DFT results

| formula | symmetry | method | remark | energy of formation [eV/atom] | measured |
|---|---|---|---|---|---|
| Pb4Sn3S2Te5 | Cm | MACE-MPA-0 (machine-learned potential) | - | -0.39 | - |
| InRh2U2 | P4/mbm | PBEsol | - | -0.28 | - |
| HfZr2NbS8 | I4/mmm | PBEsol | - | -1.14 | - |
| Au3Ag5 | P4/mmm | PBEsol | - | -0.02 | - |
| In2AuAgTe8 | P-1 | PBEsol | - | -0.10 | - |
| InAl2Cu3Se6 | C2 | rVV10 | - | -0.42 | - |
| Cu4Co4TaTi3 | Pmm2 | MACE-MPA-0 (machine-learned potential) | - | -0.10 | - |
| Cs2ThCl6 | Fm-3m | PBEsol | - | -2.21 | Cs2ThCl6 (P-3m1): formation enthalpy = -508.7 kcal/mol (298 K, solution calorimetry) |
| ZnLi2SiSe2Te2 | C2 | PBEsol | - | -0.62 | - |
| BiIn4Au5 | P3m1 | PBEsol | - | -0.09 | - |
| Sn2Mg3S3Te2 | R3m | PBEsol | - | -0.81 | - |
| Ag3SbO4 | C2/c | WC | doubtful: it includes the strain energy of another functional's geometry | -0.48 | - |
| FeHf5 | C2/m | r2SCAN | doubtful: it includes the strain energy of another functional's geometry | 0.04 | - |
| μ-Fe7W6 | - | PET-OMat-S (machine-learned potential) | - | -0.03 | - |
| Ag2NaRbSe2 | C2/m | HSE06 | - | -0.66 | - |
| Ga2TiMg | P4/mmm | r2SCAN | - | -0.35 | - |
| Sn2LaCsO6 | P4/mmm | PBEsol | - | -2.18 | - |
| Ga3HgIr4 | P4/mmm | HSE06 | doubtful: it includes the strain energy of another functional's geometry | -0.28 | - |
| In3Rh2 | P-3m1 | LDA | doubtful: it includes the strain energy of another functional's geometry | -0.35 | - |
| CrB-type LaGa | Cmcm | MACE-MPA-0 (machine-learned potential) | - | -0.61 | - |
| Heusler SnRh2Zr | Fm-3m | r2SCAN | - | -0.80 | - |
| PbSnRh6 | Cm | mBEEF | doubtful: it includes the strain energy of another functional's geometry | -0.13 | - |
| MoTi3C4 | R-3m | HSE06 | - | -0.79 | - |
| Ga4Li3NiCa2 | P-4m2 | PBEsol | - | -0.28 | - |